First-principles data

Within r²SCAN, Ag on Al's site in α-Al2O3 [R-3c] (charge -2) (remark: such values missed their lab check, which had only other elements) is found to have an initial-state Al 2p binding-energy shift from the perfect crystal (mean over 3 atoms 2.9 Å from the defect's centre) of -0.92 eV, an initial-state Al 2p binding-energy shift from the perfect crystal (one atom 3.0 Å from the defect's centre, the lower in value of 2 sorts there) of -1.20 eV and an initial-state Al 2p binding-energy shift from the perfect crystal (mean over 2 atoms 3.0 Å from the defect's centre, the higher in value of 2 sorts there) of -0.81 eV.